Computed values

When an In atom (bonded to 5 O and 1 H; to 6 O without the defect; 2.16 Å from the defect) at an O vacancy holding one H (charge +1; as H on metal; the missing O was bonded to 2 In, 1 Ga and 1 Zn; nearest metals Ga at 1.7 Å, In at 2.2 Å, In at 2.5 Å, Zn at 2.5 Å and Ga at 3.2 Å) in amorphous indium gallium zinc oxide with an atomic ratio of In:Ga:Zn = 2:1:3 is calculated with HSE06 on r2SCAN geometries (remark: such values missed their lab check, which had only other elements; a learned potential made the glass), the ¹¹⁵In NQCC (C_Q) is -231 MHz.

We ran r2SCAN-D4//ωB97X-D3(BJ) on the gas-phase dissociation Pt(CO)3(NMe3) → Pt(CO)2(NMe3) + CO (remark: not checked against measurements) and found that its bond dissociation energy (BDE) at 0 K is 0.97 eV.